[DFT (r2SCAN)] Co4Hf3V (Im-3m): total magnetic moment per atom = 0.7 μ_B/atom
[DFT (r2SCAN)] LiFeBr₄ (Cmmm) (remark: doubtful: it relaxed to a cell whose proportions differ from the given one's by over 8%): average volume per atom = 26 A^3/atom
[DFT (PBEsol)] LuSeF (Cmcm): formation energy per atom = -2.8 eV/atom
[DFT (PBEsol)] Zr6CoSe2 (P-62m): average volume per atom = 19 A^3/atom
[PET-OMat-S (machine-learned potential)] TiIrSi₂ (Pmn2₁): lowest zone-centre optic mode frequency (negative when imaginary) = 33.94 cm⁻¹
[MACE-MPA-0 (machine-learned potential)] La₆Ti₃O₂ (I4/mmm): Hill shear modulus = 16.09 GPa, VRH Young's modulus = 42.47 GPa, stiffness matrix element C11 = 70.34 GPa, stiffness matrix element C12 = 26.76 GPa, stiffness matrix element C13 = 31.48 GPa, stiffness matrix element C33 = 42.54 GPa
[DFT (r2SCAN)] Hf₅S (C2/m): formation energy per atom = -0.3 eV/atom
[hybrid DFT (HSE06)] Zr₂TiPt₃GeSi₂ (Imm2), +1.5% shear strain between [010] and [001]: calculated minimum direct band gap = 1.871 eV
[GAM] MoPt₂ (I4/mmm), on the lattice of TaPt2 (remark: doubtful: the average over energy may be far from the value at the Fermi level itself, and can even change the other way): near-Fermi-level density of states (DOS, window half-width ≈ 0.2 eV) = 0.981 states/eV per atom
[r²SCAN-L] HfTa₂NbC₄ (Pmm2), on the lattice of HfTa2VC4: calculated band gap = 0.0 eV
[AM05] TlRbBi₂S₄ (C2): calculated minimum direct band gap = 0.705 eV
[r²SCAN+SOC] ordered Sn₀.₆Ge₀.₄ (Imm2), at 2 GPa: near-Fermi-level density of states (DOS, window half-width ≈ 0.2 eV) = 0.053 states/eV per atom
[HISS] MgHfCu4Zn2 (P4/mmm): near-Fermi-level density of states (DOS, window half-width ≈ 0.2 eV) = 0.246 states/eV per atom
[PBEsol+D3] Ba₄SiGeS₄Se₄ (Pm), +1.5% uniaxial strain along [010]: calculated band gap = 2.1 eV
[DFT (PBEsol)] Al5As4Sb (I-4): lowest zone-centre optic mode frequency (negative when imaginary) = 94.37 cm⁻¹, relative permittivity εr (electronic contribution, averaged over directions) = 10.21, average lattice thermal conductivity at room temperature = 35.93 W/(m K), basal-plane (⊥ c) lattice thermal conductivity at room temperature = 36.40 W/(m K), c-axis lattice thermal conductivity at room temperature = 35.01 W/(m K), κl,avg (300 K, no isotope scattering) = 36.25 W/(m K)
[WC] Sr₂RuAgSi₂ (P4̄m2): near-Fermi-level density of states (DOS, window half-width ≈ 0.2 eV) = 0.526 states/eV per atom
[DFT (PBEsol)] ordered MgSe₀.₅Te₀.₅ (P4/mmm): lowest zone-centre optic mode frequency (negative when imaginary) = 38.97 cm⁻¹
[DFT (LDA)] K₂AuCuSe₂ (C2/m): formation energy per atom = -0.7 eV/atom
[r²SCAN+D3(BJ)-ATM] YScGe₂O₇ (C2), -0.8% biaxial strain in the (001) plane: calculated minimum direct band gap = 4.881 eV
[DFT (r2SCAN)] WMoRuPt (Pmmm): unit-cell edge length a = 3.896 Å, b-axis lattice constant = 3.903 Å, unit cell dimension c = 3.927 Å, mass per unit volume = 16.02 g/cm³, mean nearest-neighbour distance = 2.757 Å
[DFT (r2SCAN)] ordered Sc₀.₇₅Al₀.₂₅N (Pm3̄m), +4.5% biaxial strain in the (001) plane, other dimensions held: E(ε) − E(0) = 61.10 meV per atom, direction-averaged in-plane stress σip (positive for tension) = 18.14 GPa
[DFT (PBEsol)] ZnCdHg3STe4 (Cm): average volume per atom = 31 A^3/atom
[DFT (PBEsol)] PtSb₂ (Pnnm): near-Fermi-level density of states (DOS, window half-width ≈ 0.2 eV) = 0.249 states/eV per atom
[PET-OMat-S (machine-learned potential)] Li₂ZnThTe₄ (P2/m) (remark: without LO-TO splitting): highest optical phonon frequency at Γ = 267 cm⁻¹